Crystal; Space group; System; Theory; Remark; Result
MgYPdAg; F-43m; -; LAK; -; energy of formation -0.44 eV per atom
Au2InGaTe4; P1; -; CAM-B3LYP; doubtful: it includes the strain energy of another functional's geometry; energy of mixing from AuGaTe2 and AuInTe2 in the P1 structure -31.42 meV/atom
CdHg3S4; R3m; at 0.5 GPa; HSE12; -; volume 25.5 Å³ per atom
VSn2S2Se4; P3m1; in the TaSn2S2Se4 lattice; rVV10; -; "density of states within about 0.2 eV of the Fermi level 0.492 states/eV per atom; spin polarisation near the Fermi level 73.12 %; largest spin moment on one atom 1.343 μB"
PtRhSi; F-43m; -; HSEsol; -; volume 14.3 Å³ per atom
Zr2Ni2Sn; Cmmm; -; r2SCAN; -; density of states within about 0.2 eV of the Fermi level 0.578 states/eV per atom
Mn2CuSi; P4/mmm; -; RPA@PBEsol; doubtful: it includes the strain energy of another functional's geometry; energy of formation -0.11 eV per atom
MoVS2Se2; P3m1; -; HSE06+D3(BJ); -; bulk modulus 67 GPa
SrRuNiO6; P312; -; PBEsol+SOC; -; "density of states within about 0.2 eV of the Fermi level 0.531 states/eV per atom; largest spin moment on one atom 1.057 μB; largest orbital moment on one atom, in size 0.064 μB"
ZnPbF6; R-3; +3% uniaxial strain along [1-100]; SOGGA; without LO-TO splitting; top optical phonon 524 cm⁻¹
gallium nitride; P6_3/mmc; -; RPA@r2SCAN; -; energy relative to the wurtzite structure 622.8 meV/atom
Rb2Na2TiTe4; C222; -; r2SCAN; without LO-TO splitting; top optical phonon 288 cm⁻¹
AlSiCN; P3m1; -; r2SCAN; without LO-TO splitting; top optical phonon 801 cm⁻¹
V3Al; P4/mmm; -; PBEsol; -; resistivity at 300 K 32.3 μΩ cm
La6As2SbBi3; C2/m; under 6 GPa pressure; HSE06; -; volume 30.9 Å³ per atom
CdGaAlSSe3; P1; +1% (001) biaxial strain; r2SCAN; -; lowest optical phonon at the zone centre (negative if imaginary) 66.05 cm⁻¹
KMg4As3; P4/mmm; -; PBEsol; -; volume 25.1 Å³ per atom
TaNi5; F-43m; -; HSE06; -; energy of formation -0.09 eV per atom
InGa3As2Bi2; Amm2; -; r2SCAN; "metallic, and in good metals electrons carry most of the heat; the lattice part leaves out scattering by electrons, so may be too high"; "lowest optical phonon at the zone centre (negative if imaginary) 33.73 cm⁻¹; mean lattice thermal conductivity at 300 K 7.244 W/(m K); mean lattice thermal conductivity at 300 K with a single isotope of each element 7.277 W/(m K)"
RbYSSe; R3m; -; LDA; -; energy of formation -1.91 eV per atom
Rb2HfIBr5; I4mm; shear strain of +1.5% between the [110] and [001] directions; vdW-DF3-opt1; -; "energy relative to the unstrained cell 0.258 meV/atom; shear stress 0.167 GPa"
CdHg3Zn2Te6; P3m1; -; PET-MAD-S 1.6 (machine-learned potential); without LO-TO splitting; top optical phonon 186 cm⁻¹
InCu4Sn; F-43m; -; PBEsol; -; "density of states within about 0.2 eV of the Fermi level 0.234 states/eV per atom; Drude plasma energy (mean over directions) 6.215 eV; resistivity times mean free path, ρλ (mean over directions) 13.24 10⁻¹⁶ Ω m²"
B3N2P; I-4m2; -; LDA; doubtful; hole mass (harmonic mean over directions) 0.291 m_e